Task: estimate the HSE06 + one-dimensional multiphonon theory result for the Wᵢ defect in hexagonal GaN (spin magnetic moments of 1 and 2 μB in charge states +3 and +2, respectively, metastable in charge state +2) (remark: from an extrapolated curve; near or past the s-wave limit, so it only shows fast capture; depends on where the coupling is taken; such values missed their lab check badly, and real capture can be far faster).
Answer: direct nonradiative multiphonon electron capture cross section at T = 300 K, initial charge state +3 5.5e-14 cm², direct nonradiative multiphonon electron capture cross section at T = 150 K, initial charge state +3 5.2e-14 cm², direct nonradiative multiphonon electron capture cross section at T = 450 K, initial charge state +3 7.3e-14 cm², Cn (300 K, direct multiphonon capture, defect charge q = +3 before capture) 1.4e-06 cm³/s and thermal activation energy of σn near 300 K, electron capture at q = +3 0.01 eV

Q: What does HISS + one-dimensional multiphonon theory with HSE06 coupling give for the Cu_Si defect in 4H-SiC (Si_h site, net magnetic moment 2 μB when the charge is -1 and 1 μB when it is -2) (remark: from an extrapolated curve; other routes probably dominate; such values missed their lab check badly, and real capture can be far faster)?
A: The direct nonradiative multiphonon electron capture cross section at T = 300 K, initial charge state -1 is 1.5e-24 cm² and the direct multiphonon-emission cross section for valence-band hole capture at 300 K, q = -2 is 1.2e-24 cm².

Q: What does DD-r²SCAN + one-dimensional multiphonon theory with HSE06 coupling give for the Cᵢ defect in baddeleyite-type HfO₂ (spin magnetic moments of 1 and 0 μB in charge states -1 and -2, respectively, metastable in charge state -1) (remark: one charge is never the lowest (negative U); depends on where the coupling is taken; such values missed their lab check badly, and real capture can be far faster)?
A: The direct nonradiative multiphonon electron capture cross section at T = 300 K, initial charge state -1 is 9.5e-22 cm².

Task: estimate the r²SCAN + one-dimensional multiphonon theory with HSE06 coupling result for the Re_Si defect in β-Si₃N₄ (space group P6₃/m) (total magnetic moment 1 μB for q = +2 and 2 μB for q = +1) (remark: other routes probably dominate; such values missed their lab check badly, and real capture can be far faster).
Answer: direct multiphonon-emission cross section for valence-band hole capture at 300 K, q = +1 1.1e-21 cm²

Task: estimate the HISS + one-dimensional multiphonon theory with HSE06 coupling result for the Mn_Ga defect in Ga1 In1 O4 Zn1 (space group P2/m) (cation-ordered structure, total magnetic moment 2 μB for q = +2 and 3 μB for q = +1) (remark: such values missed their lab check badly, and real capture can be far faster).
Answer: direct multiphonon-emission cross section for valence-band hole capture at 300 K, q = +1 3.2e-21 cm²

Q: What does HISS + one-dimensional multiphonon theory with HSE06 coupling give for the Moᵢ defect in c-Si (total magnetic moment 1 μB for q = +1 and 0 μB for q = 0) (remark: from an extrapolated curve; other routes probably dominate; such values missed their lab check badly, and real capture can be far faster)?
A: The direct multiphonon-emission cross section for valence-band hole capture at 300 K, q = 0 is 1e-19 cm².